Th3AsN3 [C2/m, #12] was studied in DFT (r2SCAN), where its E_form equals -1.86 eV/atom.

TaB [Pnma] was studied in DFT (r2SCAN), where its E_form equals -0.88 eV/atom.

YCu3Ti4O12 [Im-3] was studied in r2SCAN+U, where its E_form equals -2.67 eV/atom.

Within DFT (r2SCAN), BaGdNi4Si4 [P4/mmm, #123] is found to have an E_form of -0.66 eV/atom.

ZnGaO(BO3) [Pnma, #62] was studied in DFT (r2SCAN), where its E_form equals -2.13 eV/atom.

MgAl6Si4C9 [C2/c, #15] was studied in HSEsol, where its E_form equals -0.20 eV/atom.

CaNi2Ga [Pmma] was studied in DFT (r2SCAN), where its E_form equals -0.35 eV/atom.

Within DFT (r2SCAN), CaAu3Si [P4/nmm, #129] is found to have an E_form of -0.55 eV/atom.